We ran transition-state theory on r²SCAN+rVV10 on the reaction O-AlEt2* + H2 → O-AlHEt* + C2H6 (co-reactant's ligand exchange; following O-H* + AlEt3 → O-AlEt2* + C2H6; the grafted Al is bonded to one O and one OH of the surface) on OH-terminated α-cristobalite SiO2(101) with 4.9 OH nm⁻² as single silanols (lateral cell size 1.63 nm²) (remark: this method missed its lab check on barriers) and found that its log10(r/s⁻¹) per free site from the gas at 1 Torr and 100 °C is -15.7, its log10(r/s⁻¹) per free site from the gas at 1 Torr and 200 °C is -11.3, its log10(r/s⁻¹) per free site from the gas at 1 Torr and 300 °C is -8.4 and its log10(r/s⁻¹) per free site from the gas at 1 Torr and 400 °C is -6.4.
We ran transition-state theory on rev-vdW-DF2//r²SCAN+rVV10 on the etch step NF3(g) → 2 F (each on 1 Al) + NF (on 2 Al and 2 O), with the surface's Al-O formed, and Al-O parted (NF3 breaking its N-F bond) on amorphous-phase Al2O3 with a clean, unfunctionalized surface (1.11 nm² slab model) (remark: not checked against measurements; one patch of a glass that a learned potential made) and found that its log10(r/s⁻¹) for barrier crossing per vacant site from the gas at 1 Torr and 250 °C is 4.1 and its log10(r/s⁻¹) for barrier crossing per vacant site from the gas at 1 Torr and 600 °C is 3.3.
When the etch step (*Si)2(*SiI)SiI + HCl(g) → (*Si)2SiICl + *SiHI (HCl breaking the Si-Si dimer bond) on I-terminated Si(100)-(2×1) (one I per dimer atom) (1.18 nm² slab model) is calculated with transition-state theory on RPBE//r²SCAN+rVV10 (remark: r2SCAN+rVV10 missed its lab check on barriers; includes the strain of a crowded layer), the log10(r/s⁻¹) for barrier crossing per vacant site from the gas at 1 Torr and 25 °C is -51.1, the log10(r/s⁻¹) for barrier crossing per vacant site from the gas at 1 Torr and 250 °C is -28.1 and the log10(r/s⁻¹) for barrier crossing per vacant site from the gas at 1 Torr and 600 °C is -15.7.
When the etch step (*Ge)(*GeF)GeF2 + HF(g) → (*GeF)GeF3 + *GeH (HF breaking the Ge-Ge back bond; once the site has reacted with 1 F2) on Ge(110) with a monolayer of F (one on each outermost Ge atom) (1.36 nm² slab model) is calculated with transition-state theory on r²SCAN+rVV10 (remark: this method missed its lab check on barriers), the log10(r/s⁻¹) for barrier crossing per vacant site from the gas at 1 Torr and 25 °C is -8.9, the log10(r/s⁻¹) for barrier crossing per vacant site from the gas at 1 Torr and 250 °C is -4.1, the log10(r/s⁻¹) for barrier crossing per vacant site from the gas at 1 Torr and 600 °C is -1.5, the log base 10 of the per-second reaction rate constant of the adsorbed species at 25 °C is -6.5, the log base 10 of the per-second reaction rate constant of the adsorbed species at 250 °C is 1.3 and the log base 10 of the per-second reaction rate constant of the adsorbed species at 600 °C is 5.4.
We ran transition-state theory on RPBE//r²SCAN+rVV10 on the etch step (*C)2(*CF)CF + F(g) → (*C)(*CF)CF2 + *C• (F• breaking the C-C back bond) on diamond(100)-(2×1), with one F on each dimer atom (1.01 nm² cell) (remark: r2SCAN+rVV10 missed its lab check on barriers; semilocal DFT tends to lower or remove radicals' barriers) and found that its log10(rate/s⁻¹) per free site, from the gas at 1 Torr and 25 °C is -52.2, its log10(rate/s⁻¹) per free site, from the gas at 1 Torr and 250 °C is -28.3 and its log10(rate/s⁻¹) per free site, from the gas at 1 Torr and 600 °C is -15.5.
We ran transition-state theory on rev-vdW-DF2//r²SCAN+rVV10 on the reaction Sb(CH3)3(g) → Sb(CH3)2* + CH3* (dissociative adsorption; Sb(CH3)2 goes to the Sb atom and CH3 to the Al atom) at two bonded surface atoms (bare Al and bare Sb) on clean AlSb(110) (1.61 nm² cell) (remark: r2SCAN+rVV10 missed its lab check on barriers; a higher saddle may lie on the way) and found that its log10(rate/s⁻¹) per free site from the gas at 1 Torr, 400 °C is -3.1, its log10(rate/s⁻¹) per free site from the gas at 1 Torr, 550 °C is -2.2, its log10(rate/s⁻¹) per free site from the gas at 1 Torr, 700 °C is -1.6, its log10[k(400 °C)/s⁻¹], starting from the adsorbed state is 2.4, its log10[k(550 °C)/s⁻¹], starting from the adsorbed state is 4.5 and its log10[k(700 °C)/s⁻¹], starting from the adsorbed state is 5.9.
When the etch step *GaF + HF(g) → *GaF-F + H (on 1 As) (HF splitting its H-F bond; once the site has reacted with 1 HF) on bare In0.5Ga0.5As(110) (1.46 nm² cell) is calculated with transition-state theory on rev-vdW-DF2//r²SCAN+rVV10 (remark: not checked against measurements; a higher saddle may lie on the way; the alloy is an ordered stand-in), the log10(r/s⁻¹) for barrier crossing per vacant site from the gas at 1 Torr and 250 °C is 2.9, the log10(r/s⁻¹) for barrier crossing per vacant site from the gas at 1 Torr and 600 °C is 3.0, the log base 10 of the per-second reaction rate constant of the adsorbed species at 25 °C is -2.1, the log base 10 of the per-second reaction rate constant of the adsorbed species at 250 °C is 4.6 and the log base 10 of the per-second reaction rate constant of the adsorbed species at 600 °C is 8.2.
We ran transition-state theory on RPBE//r²SCAN+rVV10 on the reaction Si-H* + Si2Cl6 → Si-Si(SiCl3)Cl2* + HCl (ligand exchange on a hydrogen-ended surface; SiCl3 = trichlorosilyl) on Si0.5Ge0.5(100)-(2×1), with one H on each dimer atom (1.22 nm² cell) (remark: not checked against measurements; one random arrangement of the alloy) and found that its log10(rate/s⁻¹) per free site from the gas at 1 Torr, 100 °C is -35.8, its log10(rate/s⁻¹) per free site from the gas at 1 Torr, 200 °C is -28.1, its log10(rate/s⁻¹) per free site from the gas at 1 Torr, 300 °C is -23.0 and its log10(rate/s⁻¹) per free site from the gas at 1 Torr, 400 °C is -19.4.
When the reaction N-H* + BMe3 → N-BMe2* + CH4 (first ligand exchange) on β-Si3N4(0001) with respective NH2 and NH surface densities of 6.0 and 6.0 nm⁻² (lateral cell size 1.50 nm²) is calculated with transition-state theory on HSE06-D3(BJ)//r²SCAN+rVV10 with a CCSD(T) cluster correction (remark: r2SCAN+rVV10 missed its lab check on barriers), the log10(r/s⁻¹) per free site from the gas at 1 Torr and 100 °C is -10.7, the log10(r/s⁻¹) per free site from the gas at 1 Torr and 200 °C is -8.6, the log10(r/s⁻¹) per free site from the gas at 1 Torr and 300 °C is -7.2, the log10(r/s⁻¹) per free site from the gas at 1 Torr and 400 °C is -6.2, the base-10 log of the elementary-step rate constant, in s⁻¹, from the adsorbed initial state at 100 °C is -8.4 and the base-10 log of the elementary-step rate constant, in s⁻¹, from the adsorbed initial state at 200 °C is -3.8.
When the reaction O-H* + GeBr4 → O-GeBr3* + HBr (first ligand exchange) on hydroxylated m-HfO2(-111) surface with 2.3 nm⁻² terminal and 2.3 nm⁻² bridging OH (lateral cell size 1.31 nm²) is calculated with transition-state theory on r²SCAN+rVV10 (remark: this method missed its lab check on barriers; other bonds change too; the products lie above the transition state), the log10(r/s⁻¹) per free site from the gas at 1 Torr and 300 °C is 4.2, the log10(r/s⁻¹) per free site from the gas at 1 Torr and 400 °C is 3.6, the log₁₀ of the barrier-crossing rate constant (s⁻¹) from an intermediate at 100 °C is 3.9, the log₁₀ of the barrier-crossing rate constant (s⁻¹) from an intermediate at 200 °C is 6.0, the log₁₀ of the barrier-crossing rate constant (s⁻¹) from an intermediate at 300 °C is 7.4 and the log₁₀ of the barrier-crossing rate constant (s⁻¹) from an intermediate at 400 °C is 8.3.
We ran transition-state theory on RPBE//r²SCAN+rVV10 on the ligand transfer F* + HBr → Br* + HF, which hands Br to a top Hf atom (originally bonded to 6 F) on amorphous HfF4 (A = 1.39 nm² per surface cell) (remark: r2SCAN+rVV10 missed its lab check on barriers; one site of one small amorphous model) and found that its log10(rate/s⁻¹) per free site, from the gas at 1 Torr and 150 °C is -6.3, its log10(rate/s⁻¹) per free site, from the gas at 1 Torr and 250 °C is -4.7 and its log10(rate/s⁻¹) per free site, from the gas at 1 Torr and 350 °C is -3.5.
When the reaction H2(g) + CH3* → H* + CH4(g) (exchange with a surface group; the molecule's H atom bonds to the surface group's C atom, and the rest of the molecule stays on the surface) at a surface In atom on otherwise bare InSb(110) (next to an H-covered Sb atom, in-plane cell area 1.80 nm²) is calculated with transition-state theory on HSE06-D3(BJ)//r²SCAN+rVV10 (remark: not checked against measurements), the log10(rate/s⁻¹) per free site from the gas at 1 Torr, 300 °C is -8.4, the log10(rate/s⁻¹) per free site from the gas at 1 Torr, 400 °C is -6.7 and the log10(rate/s⁻¹) per free site from the gas at 1 Torr, 500 °C is -5.5.
We ran transition-state theory on rev-vdW-DF2//r²SCAN+rVV10 on the reaction CBr4(g) → CBr3* + Br* (dissociative adsorption; CBr3 goes to the As atom and Br to the Ga atom) at two top atoms that face each other across a trough (bare Ga and bare As) on unpassivated clean GaAs(110) surface (lateral cell area of 1.35 nm²) (remark: r2SCAN+rVV10 missed its lab check on barriers; a spin crossing wasn't calculated; this method's largest rise lies between other states) and found that its log10(rate/s⁻¹) per free site from the gas at 1 Torr, 400 °C is 3.3, its log10(rate/s⁻¹) per free site from the gas at 1 Torr, 550 °C is 3.1, its log10(rate/s⁻¹) per free site from the gas at 1 Torr, 700 °C is 3.0, its log10[k(400 °C)/s⁻¹], starting from the adsorbed state is 11.3, its log10[k(550 °C)/s⁻¹], starting from the adsorbed state is 11.6 and its log10[k(700 °C)/s⁻¹], starting from the adsorbed state is 11.9.
We ran transition-state theory on r²SCAN+rVV10 on the ligand transfer O* + COF2 → O-COF* + F*, which hands F to a top Ti atom (originally bonded to 5 O) on clean rutile TiO2(110) surface (A = 1.15 nm² per surface cell) (remark: not checked against measurements; sensitive to the slab's thickness) and found that its log10(rate/s⁻¹) per free site, from the gas at 1 Torr and 250 °C is 2.7, its log10(rate/s⁻¹) per free site, from the gas at 1 Torr and 350 °C is 2.2, its log10 of the kinetic constant in s⁻¹ for the adsorbed molecule passing over the barrier at 150 °C is 2.5, its log10 of the kinetic constant in s⁻¹ for the adsorbed molecule passing over the barrier at 250 °C is 4.4 and its log10 of the kinetic constant in s⁻¹ for the adsorbed molecule passing over the barrier at 350 °C is 5.7.
We ran transition-state theory on rev-vdW-DF2//r²SCAN+rVV10 on the reaction NH3 → NH2* + H* (dissociative adsorption) on clean (111) surface of Rh (lateral cell area of 0.99 nm²) (remark: r2SCAN+rVV10 missed its lab check on barriers; its electronic state is in doubt; r2SCAN+rVV10's magnetism here may be an artefact) and found that its log10(rate/s⁻¹) per free site from the gas at 1 Torr, 300 °C is 0.6, its log10(rate/s⁻¹) per free site from the gas at 1 Torr, 400 °C is 0.9, its log10[k(100 °C)/s⁻¹], starting from the adsorbed state is -4.1, its log10[k(200 °C)/s⁻¹], starting from the adsorbed state is -0.6, its log10[k(300 °C)/s⁻¹], starting from the adsorbed state is 1.6 and its log10[k(400 °C)/s⁻¹], starting from the adsorbed state is 3.2.
When the reaction SiH2Cl2(g) → SiH2Cl* + Cl* (dissociative adsorption; SiH2Cl goes to the Ge atom and Cl to the Ga atom) at the two atoms of one dimer (bare Ge and bare Ga) on otherwise H-covered Ge(001)-2×1 (2.56 nm² cell) is calculated with transition-state theory on RPBE//r²SCAN+rVV10 (remark: r2SCAN+rVV10 missed its lab check on barriers), the log10(rate/s⁻¹) per free site from the gas at 1 Torr, 300 °C is -5.3, the log10(rate/s⁻¹) per free site from the gas at 1 Torr, 400 °C is -4.3 and the log10(rate/s⁻¹) per free site from the gas at 1 Torr, 500 °C is -3.5.
We ran transition-state theory on r²SCAN+rVV10 on the reaction C3H8(g) → CH(CH3)2* + H* (dissociative adsorption; CH(CH3)2 goes to the In adatom and H to the In rest atom) at an adatom and the nearest rest atom (bare In and bare In) on bare InN(0001)-2×2 surface with In adatoms (lateral cell area of 1.30 nm²) (remark: this method missed its lab check on barriers; the path was followed in a higher electronic state) and found that its log10(rate/s⁻¹) per free site from the gas at 1 Torr, 400 °C is -7.8, its log10(rate/s⁻¹) per free site from the gas at 1 Torr, 550 °C is -6.0 and its log10(rate/s⁻¹) per free site from the gas at 1 Torr, 700 °C is -4.7.
When the reaction CH3(g) + H* → CH4(g) (abstraction by a radical) at a surface N atom on H-covered GaN(000-1) surface (θ_H = 0.75 ML, cell area 1.05 nm²) is calculated with transition-state theory on RPBE//r²SCAN+rVV10 (remark: r2SCAN+rVV10 missed its lab check on barriers), the log10(rate/s⁻¹) per free site from the gas at 1 Torr, 700 °C is 1.6, the log10(rate/s⁻¹) per free site from the gas at 1 Torr, 900 °C is 2.0 and the log10(rate/s⁻¹) per free site from the gas at 1 Torr, 1100 °C is 2.4.
When the reaction InCH3(g) + H* → InH(CH3)* (insertion in a surface bond) at a surface Al atom on H-covered AlN(0001) surface (θ_H = 0.75 ML, cell area 1.00 nm²) is calculated with transition-state theory on RPBE//r²SCAN+rVV10 (remark: not checked against measurements; a lower path may exist), the log10(rate/s⁻¹) per free site from the gas at 1 Torr, 1350 °C is 2.6, the log10(rate/s⁻¹) per free site from the gas at 1 Torr, 1600 °C is 2.6, the log10[k(1100 °C)/s⁻¹], starting from the adsorbed state is 7.0, the log10[k(1350 °C)/s⁻¹], starting from the adsorbed state is 7.9 and the log10[k(1600 °C)/s⁻¹], starting from the adsorbed state is 8.6.
We ran transition-state theory on rev-vdW-DF2//r²SCAN+rVV10 on the reaction AlMe3 → AlMe2* + Me* (dissociative adsorption) on clean InAs(110) (lateral cell area of 1.57 nm²) (remark: r2SCAN+rVV10 missed its lab check on barriers) and found that its log10(rate/s⁻¹) per free site from the gas at 1 Torr, 100 °C is 4.8, its log10(rate/s⁻¹) per free site from the gas at 1 Torr, 200 °C is 3.7, its log10(rate/s⁻¹) per free site from the gas at 1 Torr, 300 °C is 3.0, its log10(rate/s⁻¹) per free site from the gas at 1 Torr, 400 °C is 2.6, its log10[k(100 °C)/s⁻¹], starting from the adsorbed state is 5.7 and its log10[k(200 °C)/s⁻¹], starting from the adsorbed state is 7.3.
We ran transition-state theory on RPBE//r²SCAN+rVV10 on the reaction SiH4(g) → SiH3* + H* (dissociative adsorption) at the two atoms of one dimer (bare As and bare As) on bare AlAs(001)-c(4×4)β (dimer in the middle of its block, 1.28 nm² surface cell) (remark: r2SCAN+rVV10 missed its lab check on barriers) and found that its log10(r/s⁻¹) per free site from the gas at 1 Torr and 400 °C is -10.0, its log10(r/s⁻¹) per free site from the gas at 1 Torr and 550 °C is -7.5 and its log10(r/s⁻¹) per free site from the gas at 1 Torr and 700 °C is -5.8.